First-principles data

Task: estimate the SCAN result for PbMn2STe2 (Imm2) (remark: not the ground state).
Answer: total magnetic moment per atom 1.67 μ_B/atom

Q: What does HSE06 hybrid DFT give for CoSnF₆ (I4/m) (ferromagnetic (101) planes stacked antiferromagnetically)?
A: The total magnetic moment per atom is 0.00 μ_B/atom.

Q: What does HSE06 hybrid DFT give for VPd6Au2 (C2/m) (+1.5% shear strain between [001] and [010])?
A: The total magnetic moment per atom is 0.22 μ_B/atom.

Task: estimate the DFT (PBEsol) result for MnFe₂Pt₂Co₅ (P4/mmm).
Answer: total magnetic moment per atom 1.63 μ_B/atom

Task: estimate the HSE06 hybrid DFT result for Np₂Rh₂Sn (P4/mbm).
Answer: total magnetic moment per atom 1.49 μ_B/atom

Task: estimate the HSE06 hybrid DFT result for ZrFeS₂ (Pmma) (remark: not the ground state).
Answer: total magnetic moment per atom 0.76 μ_B/atom

Q: What does WC give for LiLa2RuO6 (C2/m) (-3.6% biaxial strain in the (001) plane)?
A: The total magnetic moment per atom is 0.30 μ_B/atom.

Q: What does DFT-LDA give for MnPt₆Zn (P4/mmm)?
A: The total magnetic moment per atom is 0.48 μ_B/atom.

Task: estimate the PBEsol+U result for Rb2MgMnF6 (P4/mmm) (+1.5% biaxial strain in the (001) plane) (remark: not the ground state).
Answer: total magnetic moment per atom 0.50 μ_B/atom

Task: estimate the r2SCAN+rVV10 result for YbFe₂Ge₂ (I4/mmm) (ferromagnetic (110) planes stacked antiferromagnetically).
Answer: total magnetic moment per atom 0.00 μ_B/atom

Task: estimate the DFT (PBEsol) result for HfRhCoGa (F-43m).
Answer: total magnetic moment per atom 0.22 μ_B/atom

Task: estimate the r2SCAN meta-GGA result for PbVS₃ (Cmc2₁) (ferromagnetically ordered).
Answer: total magnetic moment per atom 0.20 μ_B/atom

Task: estimate the AM05 result for Fe2NiZnC (P4/mmm).
Answer: total magnetic moment per atom 0.55 μ_B/atom

Q: What does r2SCAN meta-GGA give for CrPSiO (Pmc21) (spins up-up-down-down)?
A: The total magnetic moment per atom is 0.00 μ_B/atom.

Q: What does HSE06 hybrid DFT give for TaWCo₆ (Pmm2) ((001) plane strained biaxially by +1%)?
A: The total magnetic moment per atom is 0.89 μ_B/atom.

Q: What does r2SCAN meta-GGA give for Fe₇Ga (I4/mmm) (with the lattice vectors of Fe₇Sn)?
A: The total magnetic moment per atom is 2.32 μ_B/atom.